Relaxed structures from a DFT study of these cases:
- bis(ethylcyclopentadienyl)ruthenium adsorbed on a full inhibitor layer of benzoic acid (bound by PhCOOH + OH* → C7H5O2* + H2O; 3.4 per nm²) on amorphous SiO2 with 4.1 OH per nm²
- the reaction [C7H5O2]* + Ru(EtCp)2 → EtCp* + [C7H5O2]Ru(EtCp) (Ru(EtCp)2 = bis(ethylcyclopentadienyl)ruthenium) at a full inhibitor layer of benzoic acid (bound by PhCOOH + OH* → C7H5O2* + H2O; 3.4 per nm²) on amorphous SiO2 with 4.1 OH per nm²
- the reaction O-H* + Ru(EtCp)2 → O-Ru(EtCp)* + EtCpH (Ru(EtCp)2 = bis(ethylcyclopentadienyl)ruthenium) at a full inhibitor layer of benzoic acid (bound by PhCOOH + OH* → C7H5O2* + H2O; 3.4 per nm²) on amorphous SiO2 with 4.1 OH per nm²
- bis(ethylcyclopentadienyl)ruthenium adsorbed on a full inhibitor layer of benzoic acid (bound by PhCOOH + OH* → C7H5O2* + H2O; 3.4 per nm²), less one molecule per cell, on amorphous SiO2 with 4.1 OH per nm²
- the reaction O-H* + Ru(EtCp)2 → O-Ru(EtCp)* + EtCpH (Ru(EtCp)2 = bis(ethylcyclopentadienyl)ruthenium) at a full inhibitor layer of benzoic acid (bound by PhCOOH + OH* → C7H5O2* + H2O; 3.4 per nm²), less one molecule per cell, on amorphous SiO2 with 4.1 OH per nm²
- the reaction [C7H5O2]* + Ru(EtCp)2 → EtCp* + [C7H5O2]Ru(EtCp) (Ru(EtCp)2 = bis(ethylcyclopentadienyl)ruthenium) at a full inhibitor layer of benzoic acid (bound by PhCOOH + OH* → C7H5O2* + H2O; 3.4 per nm²), less one molecule per cell, on amorphous SiO2 with 4.1 OH per nm²

They can include metastable forms and reference structures, such as a clean host or a free molecule. Learned potentials proposed many of the starting structures, and made any amorphous part.

A slab (C28H28O64Si29), relaxed in r2SCAN+rVV10 with the first 34 atoms held:
149
Lattice="12.0481 0 0 -0.1842 12.0409 0 0 0 30" pbc="T T F"
H 6.495 8.504 6
H 1.397 2.37 6.221
H 5.891 4.253 6.189
H 11.44 11.547 6.236
O 0.269 11.591 6.618
O 0.771 2.226 6.933
O 8.161 3.645 7.092
H 10.633 4.226 7.212
Si 6.606 3.958 7.436
Si 6.571 8.685 7.449
Si 0.771 0.764 7.654
O 7.192 10.182 7.744
H 2.94 4.14 7.884
Si 9.444 3.98 8.027
O 5.941 2.668 8.148
O 7.549 7.546 8.092
O 5.076 8.57 8.086
O 2.237 0.405 8.21
O 6.488 5.182 8.481
O 9.145 0.083 8.704
O 11.695 0.874 8.784
O 9.067 5.368 8.81
O 3.884 10.753 8.875
O 9.703 2.679 8.951
Si 7.654 6.183 8.968
Si 7.948 10.878 9.001
Si 3.326 0.06 9.346
Si 10.2 1.178 9.301
Si 4.285 9.267 9.312
O 8.806 9.659 9.647
O 2.968 8.441 9.835
O 6.863 11.426 10.101
O 5.329 9.28 10.562
O 2.308 11.819 10.685
Si 3.006 4.297 9.332
O 2.993 5.891 9.481
O 4.471 1.163 9.658
Si 5.358 2.516 9.663
O 4.377 3.747 9.987
O 1.794 3.591 10.148
O 7.291 6.475 10.508
Si 2.849 7.028 10.588
O 6.533 2.617 10.791
O 10.353 1.103 10.902
Si 9.197 9.474 11.215
O 1.415 6.809 11.322
O 10.68 10.007 11.489
O 11.735 3.286 11.58
O 4.138 7.037 11.586
Si 1.306 3.316 11.672
O 9.001 7.965 11.737
Si 7.103 11.496 11.703
O 9.039 3.174 11.773
Si 10.455 2.366 11.925
Si 7.654 7.082 11.948
Si 4.972 8.403 11.924
Si 7.603 2.44 11.994
Si 2.02 0.288 12.144
O 7.961 0.864 12.059
O 8.168 10.356 12.105
O 1.962 1.92 12.205
O 0.339 11.8 12.387
O 6.411 7.968 12.528
O 1.731 4.577 12.636
O 5.858 11.328 12.719
Si 1.206 6.119 12.783
Si 11.425 10.587 12.801
O 3.991 9.261 12.871
O 7.962 5.907 12.995
O 0.236 9.331 13.342
O 2.782 11.63 13.26
O 10.73 1.799 13.403
O 11.749 6.073 13.406
O 7.07 2.777 13.489
O 1.949 7.188 13.77
O 10.335 11.226 13.847
Si 3.385 10.293 13.967
H 7.907 10.185 14.24
Si 1.156 8.494 14.387
Si 5.971 11.298 14.37
Si 10.271 0.68 14.466
Si 8.542 5.736 14.483
O 9.192 4.27 14.595
Si 7.379 1.895 14.821
O 9.691 6.857 14.795
O 6.239 0.767 14.929
O 8.763 1.068 14.867
H 2.644 3.897 14.894
O 5.511 5.117 14.896
Si 11.269 6.544 14.899
O 2.286 9.524 14.885
O 7.197 10.373 14.864
O 4.588 10.712 14.944
H 0.516 2.647 15.131
C 2.622 2.949 15.414
O 0.084 7.827 15.417
C 1.436 2.244 15.536
H 9.486 3.93 15.465
C 6.045 5.962 15.568
O 7.402 6.11 15.611
O 11.145 0.828 15.821
H 4.713 2.98 15.802
C 3.792 2.433 15.947
O 11.517 5.356 15.999
C 0.232 0.154 16.191
C 1.436 0.998 16.168
O 7.171 2.816 16.178
H 3.483 5.861 16.269
C 5.342 6.929 16.436
O 0.012 11.03 16.493
C 3.783 1.221 16.634
C 2.613 0.491 16.726
C 3.982 6.725 16.69
H 7.042 8.208 16.751
O 9.215 3.22 17.027
C 5.997 8.038 16.975
H 4.702 0.83 17.053
C 8.005 3.216 17.155
C 0.112 5.454 17.208
H 9.524 6.297 17.203
H 2.404 11.558 17.2
O 1.244 5.071 17.328
H 5.362 3.828 17.491
C 3.289 7.622 17.486
H 2.237 7.462 17.686
C 5.292 8.939 17.76
C 3.942 8.731 18.018
C 10.032 6.442 18.145
H 5.796 9.813 18.157
C 11.358 6.039 18.307
C 7.32 3.69 18.371
C 5.955 3.982 18.381
H 3.391 9.437 18.628
H 8.317 7.332 19.066
C 9.349 7.03 19.2
H 9.149 3.685 19.488
C 8.088 3.899 19.519
C 5.364 4.491 19.528
H 4.309 4.736 19.519
C -0.06 6.217 19.543
H 0.968 5.896 19.65
C 9.983 7.215 20.421
C 11.302 6.803 20.594
C 7.487 4.381 20.67
C 6.128 4.684 20.673
H 9.45 7.678 21.243
H 11.796 6.947 21.547
H 8.082 4.538 21.562
H 5.665 5.075 21.571

A slab (C28H32O62Si29), relaxed in r2SCAN+rVV10 with the first 34 atoms held:
151
Lattice="12.0481 0 0 -0.1842 12.0409 0 0 0 30" pbc="T T F"
H 6.495 8.504 6
H 1.397 2.37 6.221
H 5.891 4.253 6.189
H 11.44 11.547 6.235
O 0.269 11.591 6.618
O 0.771 2.226 6.933
O 8.161 3.645 7.092
H 10.633 4.226 7.212
Si 6.606 3.958 7.436
Si 6.571 8.685 7.449
Si 0.771 0.764 7.654
O 7.192 10.182 7.744
H 2.94 4.14 7.884
Si 9.444 3.98 8.027
O 5.941 2.668 8.148
O 7.549 7.546 8.092
O 5.076 8.57 8.086
O 2.237 0.405 8.21
O 6.488 5.182 8.481
O 9.145 0.083 8.704
O 11.695 0.874 8.784
O 9.067 5.368 8.81
O 3.884 10.753 8.875
O 9.703 2.679 8.951
Si 7.654 6.183 8.968
Si 7.948 10.878 9.001
Si 3.326 0.06 9.346
Si 10.2 1.178 9.301
Si 4.285 9.267 9.312
O 8.806 9.659 9.647
O 2.968 8.441 9.835
O 6.863 11.426 10.101
O 5.329 9.28 10.562
O 2.308 11.819 10.685
Si 3.016 4.301 9.335
O 2.992 5.895 9.488
O 4.47 1.165 9.661
Si 5.367 2.514 9.667
O 4.39 3.751 9.986
O 1.81 3.596 10.159
O 7.297 6.471 10.51
Si 2.846 7.03 10.598
O 6.546 2.607 10.791
O 10.363 1.105 10.902
Si 9.196 9.473 11.211
O 1.418 6.802 11.347
O 10.676 10.026 11.461
O 11.749 3.292 11.579
O 4.138 7.043 11.592
Si 1.319 3.326 11.681
O 9.014 7.962 11.73
Si 7.105 11.494 11.704
O 9.058 3.17 11.777
Si 10.475 2.364 11.931
Si 7.668 7.077 11.948
Si 4.981 8.402 11.926
Si 7.622 2.434 11.996
Si 2.019 0.298 12.136
O 7.976 0.856 12.063
O 8.158 10.34 12.101
O 1.976 1.929 12.215
O 0.336 11.82 12.384
O 6.422 7.963 12.525
O 1.747 4.578 12.657
O 5.861 11.33 12.722
Si 1.222 6.117 12.816
Si 11.405 10.612 12.777
O 4.008 9.262 12.885
O 7.994 5.907 12.996
O 2.793 11.644 13.244
O 0.235 9.354 13.298
O 10.769 1.801 13.404
O 7.104 2.778 13.49
O 11.781 6.061 13.485
O 1.96 7.219 13.777
O 10.301 11.232 13.816
Si 3.399 10.314 13.958
H 7.896 10.16 14.209
Si 1.158 8.533 14.348
Si 5.986 11.302 14.375
Si 10.348 0.697 14.51
H 0.792 2.63 14.54
Si 8.536 5.793 14.506
O 9.181 4.334 14.72
Si 7.414 1.912 14.836
O 5.46 5.357 14.795
O 9.688 6.926 14.777
O 6.292 0.761 14.933
O 8.841 1.154 14.934
Si 11.259 6.613 14.935
O 2.262 9.584 14.866
O 7.205 10.357 14.853
O 4.585 10.748 14.948
H 3.194 2.569 15.16
O 0.078 7.919 15.402
H 2.485 0.984 15.475
C 6.018 6.144 15.514
C 1.063 2.645 15.6
H 9.347 4.051 15.647
O 7.383 6.22 15.596
H 0.048 11.925 15.677
C 2.46 2.036 15.77
H 1.098 3.689 15.907
C 11.506 0.603 15.977
O 7.049 2.848 16.127
H 3.437 6.196 16.119
O 11.471 5.535 16.151
C 0.024 1.924 16.39
C 5.353 7.117 16.404
C 3.975 7.002 16.602
H 2.77 2.09 16.816
H 7.126 8.247 16.843
H 4.883 3.295 16.998
C 6.065 8.145 17.026
C 10.69 0.161 17.151
C 7.587 3.509 17.153
H 9.948 11.277 17.195
O 8.785 3.699 17.264
C 0.071 5.773 17.331
H 9.437 6.429 17.331
C 3.319 7.907 17.421
O 1.208 5.407 17.49
C 11.558 2.23 17.607
H 2.251 7.814 17.577
C 5.4 9.054 17.836
C 5.212 3.85 17.866
C 4.029 8.935 18.034
C 10.701 1.157 18.066
C 6.579 4.026 18.096
H 11.766 3.132 18.167
C 9.971 6.765 18.209
H 5.948 9.869 18.294
C 11.328 6.476 18.364
H 3.228 4.317 18.531
C 4.288 4.421 18.729
H 3.508 9.653 18.657
H 10.152 1.165 18.997
H 8.239 7.677 19.076
C 7.016 4.76 19.2
C 9.295 7.464 19.199
H 8.08 4.883 19.359
C -0.051 6.886 19.522
H 1.001 6.652 19.623
C 4.727 5.164 19.82
C 6.089 5.328 20.059
C 9.967 7.878 20.343
H 4.004 5.624 20.483
C 11.319 7.587 20.505
H 6.426 5.907 20.911
H 9.437 8.428 21.111
H 11.841 7.911 21.396

A molecule (C14H14O2Ru), relaxed in r2SCAN+rVV10:
31
C14H14O2Ru
O -0.859 0.308 -0.579
C -0.31 -0.903 -0.555
O 0.132 -1.415 0.455
C -0.277 -1.588 -1.879
C -0.794 -0.991 -3.029
C -0.745 -1.662 -4.243
C -0.18 -2.93 -4.316
C 0.337 -3.529 -3.171
C 0.288 -2.861 -1.957
H -1.232 -0.004 -2.958
H -1.148 -1.196 -5.134
H -0.142 -3.452 -5.264
H 0.777 -4.517 -3.228
H 0.683 -3.306 -1.052
Ru -1.096 1.607 0.847
C -1.175 0.984 2.819
C 0.135 1.503 2.52
C 1.417 0.744 2.597
C 2.433 1.139 1.533
C -0.049 2.888 2.152
C -1.431 3.218 2.252
C -2.132 2.042 2.639
H -1.392 -0.038 3.096
H 1.845 0.898 3.596
H 1.185 -0.319 2.503
H 2.727 2.186 1.619
H 2.016 0.979 0.536
H 3.335 0.533 1.623
H 0.731 3.559 1.824
H -1.876 4.169 2.004
H -3.202 1.952 2.749

A molecule (C14H14O2Ru), relaxed in r2SCAN+rVV10:
31
C14H14O2Ru
O -0.26 1.061 -0.969
C -0.819 -0.047 -1.266
O -1.137 -0.843 -0.322
C -1.091 -0.398 -2.671
C -0.739 0.489 -3.69
C -0.999 0.157 -5.01
C -1.608 -1.056 -5.316
C -1.959 -1.941 -4.301
C -1.702 -1.614 -2.978
H -0.267 1.426 -3.426
H -0.728 0.842 -5.804
H -1.81 -1.313 -6.349
H -2.433 -2.884 -4.544
H -1.965 -2.285 -2.171
Ru -0.38 0.557 1.101
C -0.209 -0.198 3.072
C 1.02 0.417 2.639
C 2.35 -0.248 2.548
C 3.118 -0.152 3.87
C 0.748 1.809 2.381
C -0.643 2.028 2.577
C -1.237 0.782 3.004
H -0.332 -1.239 3.33
H 2.21 -1.297 2.275
H 2.93 0.215 1.746
H 2.559 -0.626 4.679
H 3.284 0.891 4.147
H 4.088 -0.643 3.792
H 1.467 2.534 2.031
H -1.172 2.954 2.411
H -2.285 0.622 3.212
